Calculated properties

formula & case & theory & remark & 0 K thermochemical threshold energy [eV] \\
\hline
the gas-phase dissociative ionization e⁻ + SnMe3(NH2) → SnMe3⁺ + NH2 + 2 e⁻ & - & B2GP-PLYP-D3(BJ)//ωB97X-D3(BJ) & not checked against measurements & 9.56 \\
gas-phase dissociative ionization e⁻ + GaMe2(OAc) → GaMe2⁺ + OAc + 2 e⁻ & - & PBE0-D3(BJ)//ωB97X-D3(BJ) & not checked against measurements & 10.70 \\
the gas-phase dissociative electron attachment e⁻ + SeMe(NCO) → SeMe⁻ + NCO & - & PBE0-D3(BJ)//ωB97X-D3(BJ) & not checked against measurements & 0.99 \\
gas-phase dissociative ionization e⁻ + tBuOH → OtBu + H⁺ + 2 e⁻ & parent molecule: tert-butanol & B2GP-PLYP-D3(BJ)//ωB97X-D3(BJ) & this method's mean absolute error is over its lab check's limit & 18.00 \\
reaction GaH(PH3)(g) + e⁻ → Ga(PH3)(g) + H⁻(g) & - & CCSD(T)//ωB97X-D3(BJ) & not checked against measurements & 2.10 \\
dissociative electron attachment to gas-phase Ru(OAc)3 forming OAc⁻ and Ru(OAc)2 & - & ωB97M-V//ωB97X-D3(BJ) & not checked against measurements & 0.14 \\
gas-phase dissociative ionization e⁻ + GaHEt → GaEt⁺ + H + 2 e⁻ & - & ωB97M-V//ωB97X-D3(BJ) & not checked against measurements & 8.99 \\
electron-impact ion-pair formation from gas-phase MoH(CO) giving Mo(CO)⁺ and H⁻ & - & ωB97M-V//ωB97X-D3(BJ) & not checked against measurements & 8.29 \\